Calculations on Rb4Au4SeS3 (Imm2) with DFT-PBEsol yield a volume of 30.0 Å^3/atom. With DFT-HSE06, we obtain for LaBi2O4Br (P4/mmm) (+1.6% strain applied along the [100] axis) a calculated VBM–CBM gap of 1.98 eV. Calculations on Ir2PdSi2 (P4/mbm) with DFT-PBEsol yield a bulk modulus of 260 GPa. With DFT-r2SCAN, we obtain for TiNbRu3Ga (Amm2) (+1.5% strain applied along the [001] axis) a calculated VBM–CBM gap of 0.00 eV. Calculations on Ga2Al2P3Sb (Amm2) with GFN1-xTB (tight binding) yield an elastic Debye temperature θD of 351.5 K. With PET-OMat-S (machine-learned potential), we obtain for CaPb4Se3S2 (Cm) a bulk modulus of 49 GPa. With DFT-r2SCAN, we obtain for NbTiCN (P-6m2) a calculated VBM–CBM gap of 0.00 eV. With MACE-MPA-0 (machine-learned potential), we obtain for CuPtAl2 (Pmmm) (remark: doubtful: it relaxed to a cell whose proportions differ from the given one's by over 8%) a bulk modulus of 159 GPa. Calculations on CaCdCu4O6 (Pmm2) (-3% (100) biaxial strain) with PET-OMAD-S (machine-learned potential) yield an E_strain of 5.880 meV atom⁻¹ and an average in-plane stress (tensile positive) of -2.762 GPa. With DFT-PBEsol, we obtain for Ca4H6BrCl (C2/m) (+1.5% biaxial strain in the (010) plane) an E_strain of 1.722 meV atom⁻¹ and an average in-plane stress (tensile positive) of 1.270 GPa. With SG4, we obtain for Y2InC (R-3m) a calculated VBM–CBM gap of 0.00 eV. With DFT (LDA), we obtain for PbHgSn2Se4 (Pmmm) a ΔEf of -0.38 eV atom⁻¹.